DFT results

* monoclinic PdAgZn4 (space group C2/m, monoclinic): r2SCAN volume-normalized absorption cross section of a small nanosphere in water (400–700 nm) 22 μm²/μm³, volume-normalized absorption cross section of a small nanosphere in water (700–1350 nm) 2.4 μm²/μm³
* monoclinic Sr2PtP (space group P21/m, monoclinic): r2SCAN+rVV10 volume-normalized absorption cross section of a small nanosphere in water (400–700 nm) 17 μm²/μm³, volume-normalized absorption cross section of a small nanosphere in water (700–1350 nm) 4.9 μm²/μm³
* tetragonal Tl2Ra3O6 (space group I4/mmm, tetragonal): r2SCAN volume-normalized absorption cross section of a small nanosphere in water (400–700 nm) 7.7 μm²/μm³, volume-normalized absorption cross section of a small nanosphere in water (700–1350 nm) 3.7 μm²/μm³
* Ni2AlSi (space group P4/mmm): r2SCAN volume-normalized absorption cross section of a small nanosphere in water (400–700 nm) 17 μm²/μm³, volume-normalized absorption cross section of a small nanosphere in water (700–1350 nm) 7.7 μm²/μm³
* hexagonal Ba5Ga5Sn (space group P-6m2, hexagonal): r2SCAN volume-normalized absorption cross section of a small nanosphere in water (400–700 nm) 14 μm²/μm³, volume-normalized absorption cross section of a small nanosphere in water (700–1350 nm) 4.8 μm²/μm³
* TiCoPtZn (space group F-43m): r2SCAN volume-normalized absorption cross section of a small nanosphere in water (400–700 nm) 9.7 μm²/μm³, volume-normalized absorption cross section of a small nanosphere in water (700–1350 nm) 3.9 μm²/μm³
* A15 V3Pd (space group Pm-3n, cubic): r2SCAN volume-normalized absorption cross section of a small nanosphere in water (400–700 nm) 11 μm²/μm³, volume-normalized absorption cross section of a small nanosphere in water (700–1350 nm) 2.7 μm²/μm³
* tetragonal CaZnSb2 (space group I4/mmm, tetragonal): r2SCAN+rVV10 volume-normalized absorption cross section of a small nanosphere in water (400–700 nm) 7.3 μm²/μm³, volume-normalized absorption cross section of a small nanosphere in water (700–1350 nm) 9.7 μm²/μm³
* FeCoNi2 (space group Cmmm): r2SCAN volume-normalized absorption cross section of a small nanosphere in water (400–700 nm) 13 μm²/μm³, volume-normalized absorption cross section of a small nanosphere in water (700–1350 nm) 4.3 μm²/μm³
* tetragonal BaCa2LaRh (space group P4/mmm, tetragonal): r2SCAN volume-normalized absorption cross section of a small nanosphere in water (400–700 nm) 29 μm²/μm³, volume-normalized absorption cross section of a small nanosphere in water (700–1350 nm) 8.1 μm²/μm³
* tetragonal Sc5Ru4In (space group P4/mmm, tetragonal): r2SCAN volume-normalized absorption cross section of a small nanosphere in water (400–700 nm) 14 μm²/μm³, volume-normalized absorption cross section of a small nanosphere in water (700–1350 nm) 8.9 μm²/μm³
* orthorhombic MgHf2TiN4 (space group Imma, orthorhombic): r2SCAN volume-normalized absorption cross section of a small nanosphere in water (400–700 nm) 26 μm²/μm³, volume-normalized absorption cross section of a small nanosphere in water (700–1350 nm) 15 μm²/μm³
* orthorhombic Pd5CuZn6 (space group Cmmm, orthorhombic): r2SCAN volume-normalized absorption cross section of a small nanosphere in water (400–700 nm) 27 μm²/μm³, volume-normalized absorption cross section of a small nanosphere in water (700–1350 nm) 4.1 μm²/μm³
* orthorhombic Ru2RhPt (space group Pmma, orthorhombic): r2SCAN volume-normalized absorption cross section of a small nanosphere in water (400–700 nm) 6.5 μm²/μm³, volume-normalized absorption cross section of a small nanosphere in water (700–1350 nm) 1.4 μm²/μm³
* tetragonal Nb2CuIn (space group P4/mmm, tetragonal): r2SCAN volume-normalized absorption cross section of a small nanosphere in water (400–700 nm) 13 μm²/μm³, volume-normalized absorption cross section of a small nanosphere in water (700–1350 nm) 5.6 μm²/μm³
* orthorhombic Sr4IrGa3 (space group Pmm2, orthorhombic): r2SCAN volume-normalized absorption cross section of a small nanosphere in water (400–700 nm) 23 μm²/μm³, volume-normalized absorption cross section of a small nanosphere in water (700–1350 nm) 8.1 μm²/μm³